Calculations on Pt2Pd3Mn2 in C2/m with r2SCAN yield a volume of 14.9 Å³/atom.
With r2SCAN+rVV10, we obtain for Y3Sb2S in Immm a volume of 26.7 Å³/atom.